DFT results

At the DFT (PBEsol) level, Ti3NbPd2 in P4/mmm shows a density of states N(E) averaged over approximately E$_F$ ± 0.4 eV of 1.238 states/eV per atom.
At the r2SCAN+rVV10 level, CuAgAl$_{10}$ in C2/m shows a density of states N(E) averaged over approximately E$_F$ ± 0.4 eV of 0.363 states/eV per atom.
At the r2SCAN meta-GGA level, W$_2$RuPt$_3$Ni$_2$ in Fmmm shows a density of states N(E) averaged over approximately E$_F$ ± 0.4 eV of 1.013 states/eV per atom and a largest normal-mode wavenumber at the simulation cell's Brillouin-zone center of 216.8 cm⁻¹.
According to r2SCAN meta-GGA, Hf2SnS4TeSe in Cm has a density of states N(E) averaged over approximately E$_F$ ± 0.4 eV of 0.167 states/eV per atom.
At the SCAN level, Rh$_6$AsP$_3$ in Fmm2 shows a density of states N(E) averaged over approximately E$_F$ ± 0.4 eV of 0.518 states/eV per atom.
According to DFT (PBEsol), Ti3Mo2Si3C8 in P3m1 has a density of states N(E) averaged over approximately E$_F$ ± 0.4 eV of 0.344 states/eV per atom, a c$_{11}$ of 300.0 GPa, a c$_{12}$ of 172.2 GPa, a c$_{13}$ of 120.4 GPa, a c$_{33}$ of 386.6 GPa and a c$_{44}$ of 4.12 GPa.
At the DFT-LDA level, BaSr$_2$ZrAl$_2$O$_9$ in P$\bar{3}$m1 (+1% biaxial strain in the (0001) plane, other dimensions held) shows a density of states N(E) averaged over approximately E$_F$ ± 0.4 eV of 0.637 states/eV per atom.
At the DFT-LDA level, MgCdSc$_8$Zr$_2$ in I4/mmm shows a density of states N(E) averaged over approximately E$_F$ ± 0.4 eV of 1.487 states/eV per atom.
At the DFT (PBEsol) level, HfZr3Ga4Sb4 in I4mm shows a density of states N(E) averaged over approximately E$_F$ ± 0.4 eV of 0.646 states/eV per atom.
At the HSE06 hybrid DFT level, SrZnF$_5$ in C2/c shows a density of states N(E) averaged over approximately E$_F$ ± 0.4 eV of 0.357 states/eV per atom.
At the MS-B86bl level, W2AgCuAl8 in P312 shows a density of states N(E) averaged over approximately E$_F$ ± 0.4 eV of 0.490 states/eV per atom.
At the r2SCAN+SOC level, ζ′-Au$_5$Sn shows a density of states N(E) averaged over approximately E$_F$ ± 0.4 eV of 0.269 states/eV per atom.